Computed values

LAK run on tetragonal LuYMg₆ (#123), on the lattice of LuYIn6 (remark: doubtful) finished: density of states within about 0.2 eV of the Fermi energy = 0.728 states/eV per atom
MACE-MPA-0 (machine-learned potential) run on tetragonal Zn₂Cd₂S₃Se (#123) finished: bulk elastic modulus = 75 GPa
r2SCAN run on monoclinic Ba₂AgB₂O₆ (#12) finished: index of refraction at 589 nm = 1.746, optical extinction coefficient at a wavelength of 589 nm = 0.202, index of refraction at 193 nm = 2.160, optical extinction coefficient at a wavelength of 193 nm = 0.287
vdW-DF2 run on tetragonal TiSiC₂ (#115) (remark: without LO-TO splitting) finished: ω_max(Γ) = 721 1/cm
PBEsol run on MgAl₂O₄ spinel (#227), +0.75% uniaxial strain along [111] finished: median optical transition energy E_med = 12.43 eV, total energy per atom referenced to zero strain = 0.514 meV per atom, σ_uniaxial (tensile > 0) = 2.577 GPa
r2SCAN run on monoclinic Sc₆AsP₄Bi (#12) finished: volume per atom = 20 Å^3/atom
PBEsol run on orthorhombic Ba₄Hf₃TiO₁₂ (#38) finished: formation energy per atom = -3.5 eV per atom
HSE06 run on Gd3AlO (P-4m2), at 6 GPa finished: density of states within about 0.4 eV of the Fermi energy = 0.400 states/eV per atom, largest atomic spin magnetic moment = 7.087 μB
r2SCAN run on tetragonal NiIn₅ (#140) finished: density of states within about 0.4 eV of the Fermi energy = 0.325 states/eV per atom, relative energy vs. the Pmma polymorph = 10.64 meV per atom
r2SCAN run on RuNiCu5Al (Pmm2) finished: volume per atom = 12 Å^3/atom
SevenNet-l3i5+D3(BJ) (machine-learned potential) run on LuScH2Br4 (P-62m) finished: bulk elastic modulus = 37 GPa
rev-vdW-DF2 run on rhombohedral BaB₂O₄ (#161), +2% uniaxial strain along [0001] finished: calculated band gap = 4.8 eV [experiment: unstrained BaB2O4 (β, R3c): band gap = 6.43 eV (single crystal, 298 K, direct)]
r2SCAN run on tetragonal Mg₄In₃Ga (#123) finished: unit cell dimension a = 3.179 angstrom, unit cell dimension c = 17.09 angstrom, calculated density = 4.919 g/cc, mean nearest-neighbour distance = 3.067 angstrom
PET-OMat-S (machine-learned potential) run on tetragonal Sc₅Sb₄Se (#87), on the lattice of Sc5Sb4Te finished: stiffness matrix element C44 = 23.89 GPa, Poisson's ratio (Hill) = 0.258, polycrystalline longitudinal elastic wave velocity vl = 4.446 km/s, transverse acoustic velocity vT in polycrystalline form = 2.539 km/s, elastic Debye temperature θD = 285.2 K
PBEsol+D3 run on rhombohedral Ga₂Al₅P₇ (#160), +1% uniaxial strain along [11-20] finished: calculated lowest direct band-gap energy E_dir = 1.935 eV
PBEsol run on AuRhO2 (P63/mmc) finished: formation energy per atom = -0.5 eV per atom